Formula	Case	Functional	Remark	Quadrupole coupling C_Q of ¹⁷O [MHz]
InGaZnO$_4$ in a low-density amorphous state at 5.24 g/cm³	O atom (bonded to 2 In, 1 Ga and 1 Zn; 3.97 Å from the defect) at an O vacancy (charge 0; the missing O was bonded to 2 Ga and 2 Zn; nearest metals Ga at 1.5 Å, Ga at 1.6 Å, Zn at 2.5 Å, Zn at 3.3 Å and Zn at 3.6 Å)	LAK on r²SCAN geometries	such values missed their lab check; a learned potential made the glass	2.73